Calculated properties

Task: estimate the r²SCAN result for ZnAl2SiO6 [Cmce, orthorhombic].
Answer: magnetic moment 0.0 μ_B/atom

Q: What does r²SCAN give for ordered In0.5Al1.5O3 [P-1, triclinic]?
A: The magnetic moment is 0.0 μ_B/atom.

Q: What does r2SCAN+U give for Cu3Ni4O7 [P1]?
A: The magnetic moment is 0.0 μ_B/atom.

Task: estimate the r²SCAN result for Ti3MoN5 [Cmcm, orthorhombic].
Answer: magnetic moment 0.0 μ_B/atom